Task: estimate the r²SCAN+rVV10 result for a monolayer of SnTe isostructural with SnS (at -2% biaxial strain, uniform polarization reversal at fixed lattice, s is the path length over all atoms) (remark: not checked against measurements).
Answer: energy relative to the start at s = 0.03 Å 0.3 meV per 4-atom cell, energy relative to the start at s = 0.06 Å 0.8 meV per 4-atom cell, energy relative to the start at s = 0.08 Å 1.2 meV per 4-atom cell, energy relative to the start at s = 0.11 Å 1.4 meV per 4-atom cell and energy relative to the start at s = 0.15 Å 1.4 meV per 4-atom cell